Simulation summary

HfF₄ bulk phase (C2/c), etch reaction HfF4(s) + 2 H2O(g) → HfF2(OH)2(g) + 2 HF(g); r2SCAN+rVV10; energy change of the overall reaction per etched atom 3.76 eV